Calculated properties

* a-InGaZnO (In:Ga:Zn = 1:3:2), O vacancy (charge +1; the missing O was bonded to 3 Ga; nearest metals Ga at 1.9 Å, Ga at 1.9 Å, Ga at 2.1 Å, Ga at 3.5 Å and Ga at 3.6 Å): HSE06 on r2SCAN geometries (remark: not checked against measurements; a learned potential made the glass; this form is never the stable one in HSE06) root-mean-square width of the entire electron spin resonance spectrum arising from indium, gallium and hydrogen hyperfine interactions 121.6 mT, overall ESR hyperfine broadening from In, Ga and H nuclei (standard deviation σ, single dominant nucleus excluded) 7.2 mT, participation ratio (PR) of the spin density as a fraction of a roughly 170-atom cell 0.021
* P/N co-substituted TiO2 (α-PbO2 type, 8 f.u., 1 P replacing Ti and 1 N replacing O), most stable configuration found, fully relaxed cell, P1 symmetry: r2SCAN+rVV10 (remark: not checked against measurements; the α-PbO2-type cell's phonons weren't tested) shortest crystallographic axis length 4.520 Å, intermediate unit-cell length 4.783 Å, longest lattice parameter 5.589 Å, cell volume per formula unit 30.21 Å3, maximum deviation of the atoms from their ideal crystallographic positions 0.45 Å
* adsorbed SiH2I2 on the hydroxylated (-111) surface of monoclinic ZrO2, with 4.5 bridging OH groups per nm², molecularly adsorbed at 0.75 per nm²: RPBE-D3//r2SCAN+rVV10 (remark: not checked against measurements; at best metastable, as a reacted form is lower in r2SCAN+rVV10; a bond of the surface opens) adsorbate binding energy E_b (more negative = stronger binding) -1.57 eV
* amorphous In-Ga-Zn oxide (In:Ga:Zn = 1:2:1), O atom (bonded to 2 In and 2 Zn; 2.94 Å from the defect) at an O vacancy (charge 0; the missing O was bonded to 2 Ga and 1 Zn; nearest metals Ga at 1.5 Å, Ga at 1.6 Å, Zn at 2.1 Å, Zn at 3.4 Å and Ga at 3.5 Å): r²SCAN (remark: not checked against measurements; a learned potential made the glass; with the core hole its sign may differ) O 1s BE shift (initial state only) vs. mean O BE of the defect-free film 0.16 eV, O 1s BE shift (initial state only, same atom, defective minus pristine) 0.27 eV
* a-HfO2 with Pt(111) top and bottom electrodes, O atom (bonded to 3 Hf at 2.08 to 2.53 Å and 1 Pt at 2.12 Å; 2.2 Å into the amorphous HfO2 from the electrode's outer plane) in a stack: r2SCAN ΔSCF (remark: atoms' shifts narrowly missed their lab check; one small model of the interface; the stack has a lower, rebuilt form; the shift's zero is unsure by a few tenths of an eV) oxygen 1s binding energy minus its average over the amorphous HfO2 region 3 to 5.5 Å away from the metal -0.23 eV
* low-density a-InGaZnO4 (ρ = 4.75 g/cm³), Zn atom (bonded to 4 O; 3.13 Å from the defect) at an O vacancy (charge 0; the missing O was bonded to 3 In; nearest metals In at 1.7 Å, In at 1.9 Å, In at 2.0 Å, Zn at 3.1 Å and Zn at 3.4 Å): LAK on r2SCAN geometries (remark: such values missed their lab check; a learned potential made the glass) electric quadrupole interaction constant C_Q(⁶⁷Zn) 28.9 MHz
* alpha-alumina [R-3c, No. 167], defect pair of C replacing O and Ge replacing Al, charge -1, C1 symmetry, local vibrational mode: the 2nd highest of 2: r²SCAN KE(defect C)/KE(mode) 0.77, fraction of the mode's kinetic energy on one Al atom 1.86 Å from the defect C atom 0.05, fraction of the mode's kinetic energy on one Al atom 1.92 Å from the defect C atom 0.04, angle between the c axis and the displacement of the defect C atom 82 degrees
* amorphous indium gallium zinc oxide (In:Ga:Zn = 1:3:6 in atomic ratio) with interstitial hydrogen, sample #4, 154 atoms: HSE06 + transition-state theory with r2SCAN prefactors (remark: a learned potential made the glass; the activation energy is too high, to judge by measurements) E_a(D) of the defect (q = +1, 100–400 °C) 1.00 eV, lg(D_0 / cm² s⁻¹), charge state +1, Arrhenius fit over 100–400 °C -1.4
* reaction Al(EtCp)I2* → Al(EtCp)I* + I* on Al/Ir-terminated IrAl(110): rev-vdW-DF2 (remark: this method puts whole depositions too far uphill) reaction energy with each species adsorbed separately -0.43 eV
* silicon-I, defect pair of substitutional B and a lattice vacancy, +1 charge state, C_3v configuration: PBEsol at r2SCAN's lattice ⟨d(B–Si)⟩ (defect B, 3 neighbors, 64-site cell, 1 k-point) 2.034 Å
* bare RuAl(110), C atom (in C11H22HfN3; bonded to 3 H and N; one of 6 alike) of reacted HfCp(NMe2)3 (split into C11H22HfN3 (on Al and Ru) and H (on Ru)), coverage 1.00 per nm²: PBEsol ΔSCF on r2SCAN+rVV10 geometries (remark: its lab check passed, but had no case like this; other products may be lower) binding energy E_b of the carbon 1s level with respect to the Fermi energy after calibration to one experimental line 285.17 eV
* zirconium cobalt boride (ZrCo3B2) [R-3m, No. 166], r2SCAN-optimized geometry: GGA-PBEsol product of bulk resistivity and electron mean free path for current along a, with constant mean free path 29.1 ×10⁻¹⁶ Ω m², resistivity–mean free path product for transport along c, constant-λ approximation 9.71 ×10⁻¹⁶ Ω m², resistivity-mean free path product ρλ in the constant-λ approximation (from the orientationally averaged conductivity) 17.5 ×10⁻¹⁶ Ω m²